Q: What does DD-r²SCAN give for P on Si's site in beta-Si3N4 [P63/m] (in its lowest form at each charge) (remark: not checked against measurements)?
A: The relaxation volume for q = +1, EF at the VBM is -3.1 Å³, the relaxation volume for q = +1, EF at the CBM is -0.8 Å³, the change in formation energy per unit tensile biaxial strain in the (001) plane for charge state +1 with the Fermi level at the valence band maximum is 63 meV/%, the strain sensitivity of the defect formation energy under [100] uniaxial tensile stress, signed minimum over orientations (q = +1, Fermi level at VBM) is 7 meV/% and the strain coefficient of the formation energy (tension positive) for uniaxial loading along [100] with free lateral relaxation, most positive over orientations, charge +1, Fermi level at EV is 25 meV/%.

Q: What does r2SCAN meta-GGA give for Au_Zr in monoclinic O2Zr (most stable geometry for each charge state) (remark: not checked against measurements)?
A: The relaxation volume for q = -1, EF at the VBM is 3.4 Å³, the relaxation volume for q = -1, EF at the CBM is 3.3 Å³, the change in formation energy per unit tensile biaxial strain in the (001) plane for charge state -1 with the Fermi level at the valence band maximum is -139 meV/% and the slope of defect formation energy vs. tensile strain, uniaxial stress along [100], charge -1, Fermi level at the valence band edge is -18 meV/%.

Task: estimate the r2SCAN meta-GGA result for vanadium (V, which isn't a vacancy) on La's site in hexagonal La2O3 [P-3m1] (in its lowest form at each charge) (remark: not checked against measurements).
Answer: defect relaxation volume for q = 0 -4.3 Å³

Q: What does r2SCAN meta-GGA give for off-center O on Al's site in ZrAl [Cmcm] (remark: may depend on the cell's size)?
A: The ΔV_rel, 192-site supercell is -7.2 Å³, the d_min(defect–Zr) is 2.08 Å and the off-center displacement of the O defect atom is 1.12 Å.

Task: estimate the HSE06 hybrid DFT result for Al_C–B_C in cubic diamond (C) (most stable geometry for each charge state).
Answer: defect relaxation volume for q = 0 10.6 Å³, formation energy sensitivity to equibiaxial tensile strain in the (001) plane for the defect with charge 0, ∂E_form/∂ε -549 meV/%, strain derivative of the defect formation energy for uniaxial stress along [110] (tensile strain positive), charge state 0, minimum over defect orientations -335 meV/% and dE_f/dε for uniaxial stress ∥ [110] (ε > 0 in tension, q = 0, max. over orientations) -208 meV/%

Task: estimate the r2SCAN meta-GGA result for C migration by the interstitial mechanism in TiSi2 [Fddd] (with a the shortest axis and c the longest, at the highest saddle for diffusion along [100], C next to 3 Si and 2 Ti) (remark: rough, from a coarse k-mesh).
Answer: defect relaxation volume 7.0 Å³

Task: estimate the DD-r²SCAN result for As_Ga in zinc-blende AsGa (most stable geometry for each charge state).
Answer: relaxation volume for q = +1, EF at the VBM 8.5 Å³, relaxation volume for q = +1, EF at the CBM 26.8 Å³, change in formation energy per unit tensile biaxial strain in the (001) plane for charge state +1 with the Fermi level at the valence band maximum -46 meV/% and slope of defect formation energy vs. tensile strain, uniaxial stress along [110], charge +1, Fermi level at the valence band edge -22 meV/%

Q: What does r2SCAN meta-GGA give for Mg_Al in Al2Cu [I4/mcm, #140]?
A: The ΔV_rel, 192-site supercell is 4.3 Å³, the d_min(defect–Cu) is 2.63 Å, the off-center displacement of the Mg defect atom is 0.07 Å and the Bader net charge of the magnesium atom forming the defect is 1.58 e.

Task: estimate the r2SCAN meta-GGA result for V_N in N2OSi2 [Cmc21, #36] (most stable geometry for each charge state) (remark: not checked against measurements).
Answer: relaxation volume for q = +1, EF at the VBM -8.4 Å³, relaxation volume for q = +1, EF at the CBM 2.2 Å³, change in formation energy per unit tensile biaxial strain in the (001) plane for charge state +1 with the Fermi level at the valence band maximum 112 meV/% and slope of defect formation energy vs. tensile strain, uniaxial stress along [100], charge +1, Fermi level at the valence band edge 42 meV/%

Q: What does r2SCAN meta-GGA give for F_i in wurtzite GaN [P63mc, #186] (most stable geometry for each charge state) (remark: not checked against measurements)?
A: The relaxation volume for q = -1, EF at the VBM is 8.3 Å³, the relaxation volume for q = -1, EF at the CBM is 2.6 Å³, the change in formation energy per unit tensile biaxial strain in the (001) plane for charge state -1 with the Fermi level at the valence band maximum is -124 meV/% and the slope of defect formation energy vs. tensile strain, uniaxial stress along [100], charge -1, Fermi level at the valence band edge is -42 meV/%.

Task: estimate the r2SCAN meta-GGA result for He_i in alpha-Al2O3 (ground-state configuration along the migration path) (remark: not checked against measurements).
Answer: defect relaxation volume for q = 0 3.0 Å³

Task: estimate the r2SCAN meta-GGA result for Al_Si–C_i in c-Si (most stable geometry for each charge state).
Answer: relaxation volume for q = -1, EF at the VBM 11.9 Å³, relaxation volume for q = -1, EF at the CBM 14.7 Å³, lower bound over defect orientations of the formation energy change per unit tensile biaxial strain in the (001) plane, charge -1, Fermi level at VBM -178 meV/%, largest (most positive) strain derivative of the formation energy among defect orientations, (001) biaxial tension, charge state -1, Fermi level at the valence band maximum 85 meV/%, strain sensitivity of the defect formation energy under [110] uniaxial tensile stress, signed minimum over orientations (q = -1, Fermi level at VBM) -124 meV/% and strain coefficient of the formation energy (tension positive) for uniaxial loading along [110] with free lateral relaxation, most positive over orientations, charge -1, Fermi level at EV 97 meV/%